First-principles data

| Formula | Symmetry | System | Method | Remark | Magnetic moment per atom [μB per atom] |
|---|---|---|---|---|---|
| VAgCuBaS₄ | C2 | - | DFT (PBEsol) | - | 0.1 |
| VKI₃ | P6₃/mmc | - | PBEsol+SOC | not the ground state | 0.6 |
| manganese(II) hexafluorotitanate | Fm3̄m | +1% uniaxial strain along [111] | DFT (r2SCAN) | - | 0.6 |
| V2SSe2Te | P3m1 | - | HSE06+D3(BJ) | - | 0.4 |